Calculated properties

According to MACE-MPA-0 (machine-learned potential), germania in Pccn has an E$_{form}$ of -1.74 eV/atom. Experiment gives GeO2 (hexagonal, P3121) a formation enthalpy of -132.58 kcal/mol, or -1.9164 eV/atom (298 K, fluorine bomb calorimetry).

At the PBEsol level, Zn$_{5}$STe$_{4}$ in R3m shows an E$_{form}$ of -0.44 eV/atom.

According to PBE, TaCrN2 in Pmm2 has an E$_{form}$ of -0.74 eV/atom.

At the rSCAN level, YSc4GaN6 in Cm (remark: doubtful: it includes the strain energy of another functional's geometry) shows an E$_{form}$ of -1.78 eV/atom.